crystal; system; theory; remark; initial mean ICOHP of intact Ta–Ta backbonds, surface Ta later bonded to 1 added Cl [eV]; final-state average ICOHP of the unbroken back bonds to Ta of surface Ta atoms having 1 added Cl neighbors [eV]
Cl/Ta(110) with 3.3 Cl atoms nm⁻² adsorbed on the originally clean surface; surface unit cell of 0.92 nm²; r2SCAN+rVV10; from a provisional projection; -2.38; -2.28